Simulation summary

[PBEsol] Ge1 N4 Si2 (P21/m, #11), -3% biaxial strain in the (001) plane: CBM effective mass = 0.60 m₀
[PBE] Al1 Ga3 In2 P6 (Cm, #8): mean atomic volume = 23 Å3/atom
[WC] Hf1 N2 Zr1 (P4/mmm, #123): average DOS within approximately ±0.2 eV of the Fermi level = 0.301 states/eV per atom, average vF = 10.39 10⁵ m/s
[MACE-MPA-0+D3(BJ) (machine-learned potential)] vacancy-ordered double perovskite cesium hexaiodotellurate, +2% uniaxial strain along [111]: energy difference ΔE with respect to the unstrained lattice = 1.096 meV/atom, stress along the uniaxial loading direction (positive for tension) = 0.378 GPa